Simulation summary

We ran DFT-r2SCAN on BaPd2InSn (space group P4/nmm) and found that its ε′(633 nm) is -13 and its ε_2 at 633 nm is 11.
When Mg2Ir3Si (space group R-3m) is calculated with DFT-r2SCAN, the ε′(633 nm) is -0.42 and the ε_2 at 633 nm is 24.